Calculated properties

low-density non-crystalline InGaZnO₄ (mass density 5.24 g/cm³), Ga atom (bonded to 4 O; 3.58 Å from the defect) at an O vacancy holding two H (charge +2; as one H on metal and a hydroxyl; the missing O was bonded to 2 In and 1 Ga; nearest metals Ga at 1.8 Å, In at 2.3 Å, In at 2.4 Å, Ga at 3.2 Å and In at 3.4 Å) / HSE06 on r2SCAN geometries (remark: such values missed their lab check; a learned potential made the glass) / quadrupole coupling C_Q of ⁷¹Ga 24.4 MHz